Q: What does ωB97X-D3(BJ) give for the gas-phase ligand-exchange reaction In(C2H5)F2 + Zn(C2H5)2 → In(C2H5)2F + Zn(C2H5)F?
A: The length of the reacting In–F bond in the first reactant is 1.95 Å, the Mayer bond order of the first reactant's reacting indium–fluorine bond is 0.84, the atomic charge of In in the first reactant from Hirshfeld population analysis is 0.78 e, the separation between the Zn and C atoms of the second reactant's reacting bond is 1.96 Å, the second-reactant Mayer bond order for the Zn–C bond that undergoes reaction is 0.97 and the Zn Hirshfeld charge (reactant 2) is 0.48 e.